Simulation summary

According to r²SCAN+rVV10, GaMe3 adsorbed on chlorinated α-Al2O3(0001), with 5.1 terminal Cl and 5.1 bridging OH per nm² (undissociated, 0.73 molecules/nm²) has a shortest bond from adsorbate Ga to surface Cl of 2.83 Å and a largest change in Ga-C bond length on adsorption of 0.042 Å.